Simulation summary

r2SCAN+rVV10 run on Zr_ad on free-standing ML 2H-MoTe2 (remark: the same atoms are lower as another defect; not checked against measurements) finished: formation energy when neutral (from hcp Zr) = 3.80 eV